DFT results

| Formula | Symmetry | Case | Theory | Result |
|---|---|---|---|---|
| Zr₂Pt₆B | Fm-3m | - | SCAN | density of states within about 0.2 eV of the Fermi level 0.997 states/eV per atom |
| SrCo₃ | R-3m | - | HSE12s | net magnetic moment 1.45 μB per atom |
| YSc2GaN4 | P1 | Cm order with 54% unlike pairs | HSE06 | volume 11.8 Å³ per atom |
| LuScCu2O2Se2 | P4mm | -4.5% uniaxial strain along [110] | PBEsol | hole mass (harmonic mean over directions) 0.456 m_e; median energy of the optical transitions 4.783 eV; energy relative to the unstrained cell 15.51 meV/atom; uniaxial stress, positive in tension -7.593 GPa |
| AgNi3Cu3Al | R3m | - | r2SCAN | formation energy -0.02 eV per atom |
| C₃H₅NS₂ | P-1 | P = 4.5 GPa | HSE06+D3 | mean electron effective mass 2.02 electron masses |
| NiAlCl6 | C2/m | - | HSE06 | calculated band gap 0.98 eV |
| Bi₂Si₃O₉ | P6₃/m | -2.4% uniaxial strain parallel to [1-100] | PBEsol | mean electron effective mass 0.80 electron masses |